DFT results

r2SCAN with spin–orbit coupling predicts that LaAgPb in P6_3mc, #186 (remark: The undoped crystal's own electrons and holes change the coefficient by 10 μV/K or more up to 10²⁰ per cm³ at 300 K, up to 10²⁰ at 600 K and up to 10²⁰ at 900 K, and the second set's often at heavier doping and lower temperature too. Those values, of which some even have their sign reversed, hang on the overlap, and on giving electrons and holes the same relaxation time. r2SCAN can close a real gap) has an intrinsic σ/τ at 300 K of 18 ×10¹⁸ per Ω m s, an intrinsic σ/τ at 600 K of 19 ×10¹⁸ per Ω m s and an intrinsic σ/τ at 900 K of 22 ×10¹⁸ per Ω m s.
r2SCAN with spin–orbit coupling gives Nb3B2 in P4/mbm, #127 (remark: The undoped crystal's own electrons and holes change the coefficient by 10 μV/K or more up to 10²¹ per cm³ at 300 K, up to 10²¹ at 600 K and up to 10²¹ at 900 K, and the second set's often at heavier doping and lower temperature too. Those values hang on the overlap, and on giving electrons and holes the same relaxation time. r2SCAN can close a real gap) an intrinsic σ/τ at 300 K of 420 ×10¹⁸ per Ω m s, an intrinsic σ/τ at 600 K of 420 ×10¹⁸ per Ω m s and an intrinsic σ/τ at 900 K of 420 ×10¹⁸ per Ω m s.